First-principles data

| compound | case | theory | remark | mean bond length from Bi to the ligand's O [Å] | mean bond length from Bi to hydroxide [Å] | mean bond length from Bi to water [Å] | number of hydrogen bonds donated to the outer waters | number of hydrogen bonds accepted from the outer waters |
|---|---|---|---|---|---|---|---|---|
| [Bi(NO$_3$)(OH)(H$_2$O)$_5$]⁺ in aqueous solution | pentagonal bipyramidal, singlet, ligand bound by 1 O; ligand, in any protonation state: nitrate | B3LYP-D4/C-PCM with 12 explicit outer waters | a species may have a lower form | 2.864 | 2.163 | 2.526 | 9 | 6 |